Calculations on the (100) surface of C54 TiGe2 (Fddd) (8.7 Å film) with DFT (PBEsol) yield a surface formation energy of 1.77 J/m².

Calculations on neutral Cl on the Br site (Cl$_\text{Br}$) in ordered LiCl$_{0.5}$Br$_{0.5}$ (P4/mmm, no. 123) (32-atom cell, from the pure elements) with DFT (PBEsol) (remark: doubtful: it includes the strain energy of another functional's geometry) yield an E$_{f}$ of -0.40 eV.